Simulation summary

Calculations on VNi5 (C2/m) (+1.5% uniaxial strain along [001], other dimensions held) with r²SCAN (remark: without LO-TO splitting) yield a highest-frequency Γ mode without LO–TO splitting of 277 cm-1. With CAM-B3LYP, we obtain for AlCaGaS4 (P4/nbm) (remark: without LO-TO splitting) a highest-frequency Γ mode without LO–TO splitting of 508 cm-1.